Calculated properties

| Crystal | Space group | System | Theory | Result |
|---|---|---|---|---|
| BiSbSeTe2 | Cm | biaxially strained by -1% in the (001) plane | PBE+D3(BJ) | energy relative to the unstrained cell 1.132 meV/atom; mean in-plane stress, positive in tension -0.590 GPa |
| LaYO3 | P-3m1 | biaxially strained by -0.5% in the (10-10) plane | MACE-MPA-0 (machine-learned potential) | energy relative to the unstrained cell 0.127 meV/atom; mean in-plane stress, positive in tension -0.273 GPa |
| TaNb3 | Fm-3m | +1% biaxial strain in the (001) plane | PET-OMAD-S (machine-learned potential) | energy relative to the unstrained cell 1.493 meV/atom; mean in-plane stress, positive in tension 1.373 GPa |
| WN2 | Fd-3m | ε_[001] = +1.5%, uniaxial | DFT (PBE) | energy relative to the unstrained cell 1.005 meV/atom; uniaxial stress, positive in tension 0.856 GPa |
| Ir3Ni5Ge2Si6 | Pm | biaxially strained by +2% in the (001) plane | PET-OMat-S (machine-learned potential) | energy relative to the unstrained cell 7.855 meV/atom; mean in-plane stress, positive in tension 4.544 GPa |
| ordered Si2.5Ge0.5C2 | I-4m2 | ε_[001] = +1.5%, uniaxial | MACE-MPA-0 (machine-learned potential) | energy relative to the unstrained cell 1.538 meV/atom; uniaxial stress, positive in tension 2.658 GPa |
| orthorhombic ZnSb | - | +2% strain along the [100] axis, no transverse cell relaxation | r2SCAN+rVV10 | energy relative to the unstrained cell 2.932 meV/atom; uniaxial stress, positive in tension 1.903 GPa |
| ordered Na0.4Li0.6F | I4/mmm | biaxially strained by +1.5% in the (001) plane | PET-MAD-S 1.6 (machine-learned potential) | energy relative to the unstrained cell 1.773 meV/atom; mean in-plane stress, positive in tension 1.823 GPa |
| RbLaS2 | R-3m | biaxially strained by -1% in the (0001) plane | WC | energy relative to the unstrained cell 1.926 meV/atom; mean in-plane stress, positive in tension -0.879 GPa |
| KLaSn2O6 | P4/mmm | biaxially strained by +0.8% in the (001) plane | PET-OMat-S (machine-learned potential) | energy relative to the unstrained cell 1.528 meV/atom; mean in-plane stress, positive in tension 2.174 GPa |
| ordered PbS0.2Te0.8 | I4/mmm | +1.5% (001) biaxial strain, out-of-plane dimension fixed | PET-OMat-S (machine-learned potential) | energy relative to the unstrained cell 4.668 meV/atom; mean in-plane stress, positive in tension 1.409 GPa |
| VCoSi | F-43m | +2% biaxial strain in the (001) plane | DFT (PBEsol) | energy relative to the unstrained cell 11.68 meV/atom; mean in-plane stress, positive in tension 7.121 GPa |
| Ba2SrTi3O9 | Cmmm | biaxially strained by -0.5% in the (001) plane | rigid-ion Morse (force field) | energy relative to the unstrained cell 0.445 meV/atom; mean in-plane stress, positive in tension -1.146 GPa |
| MgZnGe2O6 | R3 | -1% biaxial strain in the (0001) plane | DFT (PBEsol) | energy relative to the unstrained cell 3.167 meV/atom; mean in-plane stress, positive in tension -4.698 GPa |
| BaCuCoAs2 | I-4m2 | biaxially strained by -3% in the (001) plane | MACE-MPA-0 (machine-learned potential) | energy relative to the unstrained cell 7.466 meV/atom; mean in-plane stress, positive in tension -1.921 GPa |
| Ga3Al3AsP5 | P1 | sheared by +1.5% between the [100] and [001] axes | PET-OMat-S (machine-learned potential) | energy relative to the unstrained cell 0.875 meV/atom; shear stress 0.878 GPa |